Compound	Case	Method	Remark	log₁₀ of the forward rate constant kf (s⁻¹) at 200 °C	log₁₀ of the forward rate constant kf (s⁻¹) at 300 °C	log₁₀ of the forward rate constant kf (s⁻¹) at 400 °C	log10(k_rev/s⁻¹) at 300 °C, per site at unit coverages
NH* → H* + N* on NH-precovered Ru(0001) (9.8 NH/nm²)	1.02 nm² surface supercell	harmonic transition-state theory on RPBE//rev-vdW-DF2	the layer rearranges into a higher form than its reference, and a lower one may exist	2.5	4.4	5.8	6.9